{"compound": "GeSi₃W₂ (0 1 0) surface", "space_group": "Cmmm", "system": "7.9 Å film", "method": "r2SCAN+SOC", "E_vac − E_F [eV]": 4.53}
{"compound": "CoRuSi₂ (0 0 1) surface", "space_group": "P2₁", "system": "4.6 Å film", "method": "PBEsol", "E_vac − E_F [eV]": 4.66}